DFT results

Q: What does r2SCAN give for Ba₃CaSi₂O₈ (P3̄m1, #164)?
A: The magnetic moment per atom is 0.00 Bohr magnetons per atom.

Task: estimate the r2SCAN result for Ga2MoO5 (P-1).
Answer: maximum on-site magnetic moment 0.92 Bohr magnetons, saturation magnetic polarisation J_s 0.00 T and energy of the lowest non-ferromagnetic order relative to the ferromagnetic state -22 meV per magnetic atom

Q: What does G0W0 with spin-orbit coupling give for Tl₂MgSnTe₄ (I4̄2m, #121)?
A: The calculated bandgap energy is 1.16 eV.

Task: estimate the r²SCAN+U+rVV10 result for CoSnF₇ (Pnna, #52).
Answer: maximum on-site magnetic moment 3.15 Bohr magnetons, saturation magnetic polarisation J_s 0.00 T and energy of the lowest non-ferromagnetic order relative to the ferromagnetic state -35 meV per magnetic atom

Task: estimate the r2SCAN result for PaOs₃B (Pm3̄m, #221).
Answer: crystallographic density D_x 18.12 g/cc, energy relative to competing phases 15 meV/atom, cohesive energy 7.79 eV per atom and electronic density of states at the Fermi level N(E_F) 0.24 per eV per atom

Task: estimate the r2SCAN result for the (102) surface of HfMnSiH (P4/nmm, #129).
Answer: surface energy γ 1.57 J/m2

Q: What does PBEsol give for Fe₄Co₃Ni (Im3̄m, #229)?
A: The shear elastic modulus is 62 GPa and the Young's modulus is 170 GPa.

Q: What does r2SCAN give for MgAg2 (Immm) (no spin)?
A: The crystallographic density D_x is 7.51 g/cc, the cohesive energy is 2.63 eV per atom and the electronic density of states at the Fermi level N(E_F) is 0.285 per eV per atom.

Task: estimate the r²SCAN+rVV10 result for CuHfSnO₅ (P2₁, #4).
Answer: V/N 11.7 Å³/atom

Q: What does r2SCAN give for ScGeNbO₆ (P1̄, #2)?
A: The calculated bandgap energy is 3.17 eV.

Q: What does r2SCAN give for Na₄RuO₅ (C2, #5)?
A: The maximum on-site magnetic moment is 0.88 Bohr magnetons and the saturation magnetic polarisation J_s is 0.00 T.

Q: What does r2SCAN give for the (0001) surface of PtGaAl (R-3m)?
A: The E_vac − E_F is 4.45 eV.

Q: What does r²SCAN+rVV10 give for YAu₄P₂F (C2/m, #12)?
A: The V/N is 19.8 Å³/atom.

Q: What does r2SCAN give for La₄Co₅Ru (C2, #5)?
A: The B_0 is 68 GPa.

Task: estimate the r²SCAN+rVV10 result for Sb₂SiSe₇ (P31m, #157).
Answer: V/N 27.1 Å³/atom

Q: What does HSE06 give for LiNO₃ (R3̄c, #167)?
A: The calculated minimum direct energy gap is 5.58 eV.

Q: What does r²SCAN+rVV10 give for SnSb₂Se₃S (P2₁/m, #11)?
A: The formation enthalpy is -0.34 eV per atom.

Task: estimate the r2SCAN result for Ni₂BeAlAs (P3m1, #156).
Answer: formation enthalpy -0.39 eV per atom

Q: What does r2SCAN give for Sc₃O₅ (P2₁/c, #14) (remark: the magnetic order is undecided)?
A: The magnetic moment per atom is 0.06 Bohr magnetons per atom.

Task: estimate the r²SCAN+U result for Sr₃MnO₅ (Immm, #71).
Answer: formation enthalpy -2.76 eV per atom

Task: estimate the r²SCAN+U result for NiFeHfO5 (Pna21).
Answer: crystallographic density D_x 7.06 g/cc and energy relative to competing phases 68 meV/atom

Q: What does r2SCAN give for CsBiMoSe₅ (P1, #1)?
A: The crystallographic density D_x is 5.34 g/cc, the energy relative to competing phases is 49 meV/atom and the cohesive energy is 3.35 eV per atom.

Q: What does r2SCAN give for the (010) surface of ScIr₅SnB₃ (Pmc2₁, #26)?
A: The surface energy γ is 1.12 J/m2.

Task: estimate the r2SCAN result for MnSc₂N₃ (C2/m, #12).
Answer: V/N 10.8 Å³/atom

Task: estimate the r²SCAN+rVV10 result for Cr₂SnBi₄ (P2₁/m, #11).
Answer: formation enthalpy 0.07 eV per atom

Task: estimate the r2SCAN result for the (20-21) surface of ZrN (P63/mmc).
Answer: E_vac − E_F 3.75 eV
In the lab, ZrN (Fm-3m) shows a work function of 3.9 eV.

Task: estimate the r2SCAN result for Ta₄N (C2/c, #15).
Answer: calculated bandgap energy 0.00 eV

Q: What does a fit to the RPA's screening (on r²SCAN's bands) give for LBO (LiB₃O₅)?
A: The range-separation parameter is 1.46 Å⁻¹.

Task: estimate the r2SCAN result for Cu₃NbO₆ (Ia3̄, #206).
Answer: V/N 10.8 Å³/atom

Q: What does r2SCAN give for the (0001) surface of Ru₃B (P6₃22, #182)?
A: The E_vac − E_F is 5.28 eV.

Task: estimate the r²SCAN+rVV10 result for ReRhP₂ (P2₁/m, #11).
Answer: formation enthalpy -0.56 eV per atom

Q: What does PBEsol give for LiV2O4 (Fd-3m)?
A: The maximum on-site magnetic moment is 0.97 Bohr magnetons, the saturation magnetic polarisation J_s is 0.00 T, the Fermi-level spin polarization magnitude is 0.00 % and the energy of the lowest non-ferromagnetic order relative to the ferromagnetic state is -19 meV per magnetic atom.